Computed values

At the HSEsol level, TaRh3 [P63/mmc] shows a density of states within about 0.4 eV of the Fermi energy of 0.499 states/eV per atom.

According to BEEF-vdW, a Ge-on-Sn substitution in Mo3SnS6Se2 [P3m1, no. 156] (1-in-4 replacement) (remark: doubtful: the average over energy may be far from the value at the Fermi level itself, and can even change the other way) has a density of states within about 0.4 eV of the Fermi energy of 0.094 states/eV per atom.

At the r2SCAN level, the (010) surface of InGaBP3 [Cm] (9.1 Å film) shows a calculated energy gap of 1.25 eV.

According to HSE06, a Pb-on-Ti substitution in Ti2ZnN MAX phase (1-in-16 replacement) has a density of states within about 0.4 eV of the Fermi energy of 0.338 states/eV per atom.

At the PBEsol level, a Zn-on-Ga substitution (site 3 of 5) in Ga7BAs4Sb4 [Amm2, no. 38] (1-in-14 replacement) shows a substitutional energy of 0.27 eV.

At the r2SCAN level, a (001) slab of hafnium iron germanide (HfFeGe) [I4/mmm, no. 139] (d_slab = 6.6 Å) shows a surface energy of 1.74 J m-2.

At the r2SCAN+SOC level, CaLaZn [I4mm] (remark: doubtful: it includes the strain energy of another functional's geometry) shows a ΔHf of -0.19 eV atom⁻¹.

According to PET-MAD-S 1.6 (machine-learned potential), a Si-on-Ga substitution in GaBPAs [R3m, no. 160] (-1.2% biaxial strain in the (0001) plane (indexed on the ordered cell), 1 in 7) has a substitutional energy of 0.18 eV.

According to PBEsol, a (001) slab of Mg-Pd-Bi compound Mg4PdBi [C2/c, no. 15] (d_slab = 5.3 Å) has a density of states within about 0.2 eV of the Fermi energy of 0.363 states/eV per atom.

At the PBEsol level, a neutral S-site vacancy (site 3 of 5) in Cd5ZnS5Te [Cm, no. 8] (36-atom simulation cell, with respect to the elemental phases) shows a formation energy of 2.91 eV.

According to WC, a neutral Ti vacancy (10-fold site) in Ti2PtNiSi2 [R3m] (24-atom cell) has a calculated energy separation between the highest filled and lowest empty states of 0.170 eV.

According to GW (G₀W₀@r2SCAN), a sheet of LiH2N [C2/c] (2 layers) (remark: doubtful) has a calculated energy gap of 6.05 eV.

At the PET-OMat-S (machine-learned potential) level, the Zr-Ir-Pd-Al compound Zr3Ir2PdAl3 [P-62m, no. 189] shows an average volume per atom of 17.7 Å³/atom.

According to HSE12s, a Sb-on-Te substitution in Sn3Te2S2 [P-1, no. 2] (1-in-10 replacement) has a density of states within about 0.4 eV of the Fermi energy of 0.303 states/eV per atom.

According to r2SCAN, Zr4Ag3Pd5Sn4 [P-43m] (remark: doubtful: the cell and its end members may not have kept one structure) has a mixing enthalpy with respect to Fm-3m ZrPd2Sn and Fm-3m ZrAg2Sn of -31.75 meV per atom.

At the r2SCAN level, a (110) slab of Ti-Mo-Pt compound Ti3MoPt [Cmcm, no. 63] (d_slab = 8.5 Å) shows a calculated energy gap of 0.00 eV.

At the PBEsol level, an As-on-O substitution in barium copper oxide (BaCu2O2) [I4_1/amd, no. 141] (1-in-12 replacement) shows a substitutional energy of 3.83 eV.

According to HSE06, La3GeS2 [Immm, no. 71] has a calculated energy gap of 0.00 eV.

According to r2SCAN, the (10-10) surface of Sc6PdSi2 [P-62m] (18.9 Å film) has a surface energy of 1.23 J m-2.

According to rev-vdW-DF2, V3SiC [Pnma, no. 62] has a density of states within about 0.4 eV of the Fermi energy of 0.635 states/eV per atom.

At the r2SCAN+SOC level, a (110) slab of V-Mo compound V9Mo2 [C2/m, no. 12] (d_slab = 11.9 Å) shows a work function of 4.11 eV.

According to LDA, a (110) slab of In2SbBi [I-42d, no. 122] (d_slab = 7.0 Å) has a VBM depth below vacuum of 4.42 eV.

According to r2SCAN, Si substituting for Ga (5-fold site) in La2Pt4NiGa3 [C222] (1 in 9) has a substitutional energy of -0.54 eV.

At the r2SCAN level, a neutral Ga vacancy (site 4 of 4) in Sc2ZrGa9 [P4/mmm] (24-atom cell) shows a density of states within about 0.4 eV of the Fermi energy of 0.324 states/eV per atom.